Calculated properties

When IrCl3* on Cl-precovered Ir(111), 7.8 Cl nm⁻² (1.03 nm² cell) is calculated with r²SCAN+rVV10//rev-vdW-DF2 (remark: the same calculation in rev-vdW-DF2 missed its lab check on clean surfaces; the layer rearranges into a higher form than its reference, and a lower one may exist; an adsorbed state may be short-lived; it may split as it lands; the search may have missed a lower arrangement of the layer), the weakening of adsorption relative to the clean surface (positive if weaker) is 2.67 eV. When an O atom (bonded to 4 In at 2.09 to 2.60 Å) in In-Ga-Zn oxide (amorphous, 10:1:1 metal atomic ratio) (non-defective cell, melt-quench realization 6) is calculated with r²SCAN with semicore states (remark: such values missed their lab check; a learned potential made the glass), the ¹⁷O C_Q is -2.19 MHz. When a free-standing brookite TiO$_2$ nanosheet with (210) faces and 4 cation layers (indices for (a, b, c) = (9.2, 5.4, 5.1) Å, 4 HF(ads) per 73 Å² on each side) is calculated with LDA on r²SCAN+rVV10 geometries (remark: not checked against measurements; these methods wrongly put other TiO2 phases below rutile), the formation energy from bulk rutile (P42/mnm) and free HF molecules at 0 K is -181.5 meV per cation and the bulk energy of the corresponding polymorph with respect to rutile (P42/mnm) is -31.7 meV per cation. We ran rev-vdW-DF2//r²SCAN+rVV10 on the removal of one surface atom as TiCl4(g) on TiO$_2$-terminated (001) surface of tetragonal SrTiO$_3$, bare before adsorbing 7.4 HCl per nm² (surface area of 1.21 nm² per cell) (remark: not checked against measurements; a rebuilt layer, which a real surface needn't reach; an upper bound) and found that its E$_{rem}$, lowest value among the sites found, any ligands sourced from the surface is 4.63 eV. We ran rev-vdW-DF2 on AlH$_2$I* → AlH$_2$* + I* on the Al-terminated D0₂₃ ZrAl$_3$(110) surface (remark: this method puts whole depositions too far uphill) and found that its energy change of the surface reaction, each species adsorbed on its own is 0.04 eV. When a substrate-free layer, 1.3 nm thick, parallel to the (0001) plane of TaN (P$\bar{6}$m2) (thickness 9 atomic layers, two Ta-terminated surfaces, plus an ordered top-side Cl adlayer, areal density 6.7 at./nm², T = 300 K, I ∥ [1$\bar{1}$00]) is calculated with PBEsol + non-self-consistent spin-orbit coupling on rescaled r²SCAN geometries (remark: not checked against measurements; a slightly lower magnetic state may exist; the adsorbed atoms are so close that they probably repel and overlap), the width-normalized ballistic conductance is 4.48 G₀/nm, the specific ballistic conductance G$_b$/A is 0.269 ×10¹⁵ S/m², the ratio of ballistic conductance per cross-sectional area to that of the bulk is 14.2 and the ratio of electrical conductivity to that of the bulk for a common constant relaxation time is 12.8. When an In atom (bonded to 5 O; to 6 O without the defect; 3.60 Å from the defect) at interstitial H (charge -1; as H on metal; nearest metals Ga at 1.7 Å, In at 1.9 Å, Ga at 3.1 Å, Ga at 3.2 Å and In at 3.2 Å) in amorphous oxide of In and Ga in the atomic ratio 1:2 is calculated with LAK on r²SCAN geometries (remark: such values missed their lab check, which had only other elements; a learned potential made the glass; usually not the lowest form at this charge; includes a lasting rearrangement of the glass), the ¹¹⁵In nuclear quadrupole coupling constant (C_Q) is 318 MHz. We ran rev-vdW-DF2 on the surface reaction Co(CO)$_2$(NO)_ads → Co(CO)(NO)_ads + CO_ads over Co(0001) (remark: this method puts whole depositions too far uphill; a ligand is bound by another atom than usual) and found that its energy change of the surface reaction, each species adsorbed on its own is -0.23 eV. When phosphorus trapped by the aluminum vacancy in AlNi$_3$ (Pm$\bar{3}$m) (P coordinated by 12 Ni, vacancy formation energy included, P from PH$_3$ releasing H$_2$, removed Al referenced to elemental Al) is calculated with r²SCAN+rVV10 on rescaled r²SCAN geometries (remark: not checked against measurements; run without spin, though r2SCAN would give the crystal moments), the E$_{sol}$ (no ZPE) is 0.31 eV and the ΔE$_{sol}$ (with r2SCAN ZPE correction) is 0.10 eV. When SiH3SiHSiH3 adsorbed on Si-terminated TaSi2(10-12) precovered with 3.9 N(CH3)2 per nm² (1.53 nm² cell) is calculated with RPBE//rev-vdW-DF2 (remark: the same calculation in rev-vdW-DF2 missed its lab check on clean surfaces; the layer rearranges into a higher form than its reference, and a lower one may exist; an adsorbed state may be short-lived), the energy of formation from SiH$_4$(g) and H$_2$(g) is 1.23 eV. We ran DFT (r2SCAN) on an O atom (bonded to 1 In and 2 Ga; 3.15 Å from the defect) at an O vacancy holding one H (charge -1; as H on metal; the missing O was bonded to 2 Ga; nearest metals Ga at 1.9 Å, Ga at 2.3 Å, Zn at 2.6 Å, Ga at 2.9 Å and Zn at 3.0 Å) in In-Ga-Zn oxide (amorphous, 1:4:1 metal atomic ratio) (remark: not checked against measurements; a learned potential made the glass; metals trap two of the electrons, and in HSE06 such forms are almost never as stable as charge +1; without the cell's charged background, about 0.2 eV higher per unit of positive charge; with the core hole its sign may differ) and found that its O 1s binding energy shift in the initial-state approximation, relative to the O mean in the pristine film is -0.09 eV and its initial-state O 1s core-level shift (CLS) from the same atom's binding energy in the pristine structure is 0.08 eV. We ran r²SCAN on HSE06 geometries on Cl on C's site next to Si on C's site in 4H-SiC (P63mc) (4H polytype, charge +2, spin 1/2, on the hexagonal site of C and the quasi-cubic site of C, about Cs symmetry, nucleus: C with 4 Si at 1.84 to 1.88 Å, 1.84 Å from the atom with the most spin, mean of 2 alike) (remark: in a test radical the isotropic part was over 25% off the all-electron value) and found that its A$_{iso}$(¹³C) is 26.8 MHz and its dipolar part of the ¹³C hyperfine interaction, (A∥ − A$_{iso}$)/2 is 1.99 MHz.